First-principles data

When Mo self-diffusion along the coincidence interface of Mo(110) with N-terminated wurtzite AlN(000-1) (near-coincidence 6:5 cell, rotated through 19.5°, AlN layer under 1.4% and -0.6% in-plane strain) is calculated with DFT-PBEsol (remark: the same calculation in r2SCAN missed its lab check; an idealized interface), the energy required to form a Mo vacancy is 0.78 eV and the energy of formation of a Mo self-interstitial is 4.88 eV.
We ran DFT-r2SCAN on Mo self-diffusion along the Σ9 (221)[1-10] symmetric tilt grain boundary in bcc Mo (remark: this method missed its lab check) and found that its energy required to form a Mo vacancy is 0.58 eV and its energy of formation of a Mo self-interstitial is 0.67 eV.